First-principles data

Na₅CaGeSb (space group #187)
functional: r²SCAN
ρ_calc: 2.55 g/cm³
signed distance to the hull of all other phases (positive above): 52 meV atom⁻¹
crystal binding energy relative to isolated atoms: 2.16 eV per atom

NaSrAs (space group P-62m)
functional: r2SCAN+rVV10
ρ_calc: 3.85 g/cm³
signed distance to the hull of all other phases (positive above): -78 meV atom⁻¹
crystal binding energy relative to isolated atoms: 3.12 eV per atom

MoP₂ (space group #140)
functional: r²SCAN
ρ_calc: 6.01 g/cm³
signed distance to the hull of all other phases (positive above): 273 meV atom⁻¹
crystal binding energy relative to isolated atoms: 4.42 eV per atom
DOS at EF: 0.70 per eV per atom

Ti₂BC (space group #164)
functional: r²SCAN
ρ_calc: 4.60 g/cm³
signed distance to the hull of all other phases (positive above): 47 meV atom⁻¹
crystal binding energy relative to isolated atoms: 6.73 eV per atom
DOS at EF: 0.46 per eV per atom

BaGa₇ (space group #123)
functional: r²SCAN
ρ_calc: 6.16 g/cm³
signed distance to the hull of all other phases (positive above): -8 meV atom⁻¹
crystal binding energy relative to isolated atoms: 3.07 eV per atom
DOS at EF: 0.21 per eV per atom

NaTlSe₂ (space group #166)
functional: r²SCAN
ρ_calc: 6.29 g/cm³
signed distance to the hull of all other phases (positive above): 28 meV atom⁻¹
crystal binding energy relative to isolated atoms: 2.71 eV per atom

Y6Th9P16 (space group R-3m)
functional: r²SCAN
ρ_calc: 6.61 g/cm³
crystal binding energy relative to isolated atoms: 6.00 eV per atom
DOS at EF: 0.288 per eV per atom

WO₂I₂ (space group #139)
functional: rev-vdW-DF2
ρ_calc: 6.31 g/cm³
signed distance to the hull of all other phases (positive above): -42 meV atom⁻¹
DOS at EF: 0.21 per eV per atom
observed: WO2I2 (phase not stated): density 6.39 g/cm³